DFT results

ordered SnS0.75Se1.25 in No. 8 by DFT-LDA (remark: doubtful: the gap is so narrow that the bands may be inverted) → direction-averaged hole mass mh (harmonic mean) 0.468 m₀
zinc-blende gallium(III) phosphide in No. 216, strained +3% in shear between [110] and [001] by PBE+D3(BJ) → direction-averaged hole mass mh (harmonic mean) 0.222 m₀, energy relative to the unstrained structure 3.715 meV per atom, τ 1.915 GPa; vs observed: unstrained GaP (zincblende, F-43m): hole mass 0.62 m_e